We ran PET-OMat-S (machine-learned potential) on a (110)-oriented surface of tetragonal Fe4CoGa (space group P4/mmm) (8.1 Å slab) and found that its surface energy γ is 1.93 J/m^2.
When a (100)-oriented surface of orthorhombic Ba2SrGe6 (space group Immm) (9.3 Å slab) is calculated with r²SCAN, the surface energy γ is 0.68 J/m^2.
When a (010)-oriented surface of orthorhombic IrPTe (space group Pmn21) (19.6 Å slab) is calculated with sX-LDA (remark: doubtful: it includes the strain energy of another functional's geometry), the surface energy γ is 1.44 J/m^2.
We ran MACE-MPA-0 (machine-learned potential) on the (11-20) surface of KHS (space group R3m) (12.3 Å film) and found that its surface energy γ is 0.23 J/m^2.
When a (100)-oriented surface of orthorhombic RuNiSi (space group Pnma) (8.2 Å slab) is calculated with MACE-MPA-0 (machine-learned potential), the surface energy γ is 2.40 J/m^2.
When the (0001) surface of Ce3Rh2 (space group R-3) (10.6 Å film) is calculated with MACE-MPA-0 (machine-learned potential), the surface energy γ is 0.86 J/m^2.
When a (10-10)-oriented surface of trigonal Y3AsS2 (space group P-3m1) (6.8 Å slab) is calculated with vdW-DF2 (remark: doubtful: it includes the strain energy of another functional's geometry), the surface energy γ is 1.12 J/m^2.
We ran DFT-LDA on a (100)-oriented surface of orthorhombic Cd2OSe (space group Cmc21) (7.5 Å slab) (remark: doubtful: it includes the strain energy of another functional's geometry) and found that its surface energy γ is 0.58 J/m^2.